[GGA-PBEsol] Nb1 Sb1 Se4, 2D slab: density of states N(E) averaged over approximately E_F ± 0.2 eV = 0.205 states/eV per atom
[SCAN] wurtzite BP (P63mc), -1% biaxial strain in the (0001) plane: effective mass of electrons = 0.34 mₑ [experimental value: unstrained BP (zincblende, F-43m): electron mass = 0.67 m_e (300 K)]